RbNaHg2Br6(11-20) surface (space group #148), 10.7 Å thick by PBEsol (remark: doubtful: the cells may differ in a second way, such as a distortion that only some of them made, so their differences needn't come from the stated change) → calculated minimum direct energy gap 2.638 eV
Sn2HgS3(100) surface (space group #139), 7.9 Å thick by r²SCAN → calculated minimum direct energy gap 1.546 eV
Cs2HOCl, (010)-oriented slab, roughly 9 angstroms thick, using the ordered phase's crystallographic axes, outermost cesium atoms replaced by thallium by PBEsol → calculated minimum direct energy gap 3.431 eV
Cd2In2O5(11-20) surface (space group #160), 5.3 Å thick by HSE06 → calculated minimum direct energy gap 1.836 eV